[ωB97M-V/SMD//B3LYP-D4] second transition state in the aqueous cleavage of the Si-C bond of SiF3-C6H5 (a cluster model of a low-k film, as made or after a plasma) by HF2⁻, 3 further explicit waters, etchant at 1 mol/L, associative path; at this point: Si-F forms and H transfer: Wiberg bond order between the central Si and the leaving C = 0.70, IAO net charge q(Si) of the central atom = 1.92 e, IAO partial charge of the leaving carbon atom = -0.41 e, Wiberg bond order (WBO) of the forming silicon–fluorine bond = 0.14
[ωB97M-V/SMD//B3LYP-D4] second transition state in the aqueous oxidation of the Si-C bond of SiF3-CH2SiH3 (a cluster model of SiC or SiCO) by HO2⁻, 3 further explicit waters, etchant at 1 mol/L, multistep oxidation; at this point: Si-O forms: Wiberg bond order between the central Si and the leaving C = 0.73, IAO net charge q(Si) of the central atom = 1.87 e, IAO partial charge of the leaving carbon atom = -1.10 e, Wiberg bond order (WBO) of the forming silicon–oxygen bond = 0.12
[ωB97M-V/SMD//B3LYP-D4] first transition state in the aqueous oxidation of the Si-C bond of Si(OSiH3)(OH)2-CH3 (a cluster model of a low-k organosilicate) by HO2⁻, 3 further explicit waters, etchant at 1 mol/L, multistep oxidation; at this point: Si-O forms: Wiberg bond order between the central Si and the leaving C = 0.79, IAO net charge q(Si) of the central atom = 1.79 e, IAO partial charge of the leaving carbon atom = -0.92 e, Wiberg bond order (WBO) of the forming silicon–oxygen bond = 0.19
[ωB97M-V/SMD//B3LYP-D4] second transition state in the aqueous oxidation of the Si-C bond of Si(OH)F2-CH2SiH3 (a cluster model of SiC or SiCO) by H2O2 with F⁻, 3 further explicit waters, etchant at 1 mol/L, its parts already together, multistep oxidation; at this point: Si-O forms and 3 H transfers: Wiberg bond order between the central Si and the leaving C = 0.67, IAO net charge q(Si) of the central atom = 1.83 e, IAO partial charge of the leaving carbon atom = -1.10 e, Wiberg bond order (WBO) of the forming silicon–oxygen bond = 0.45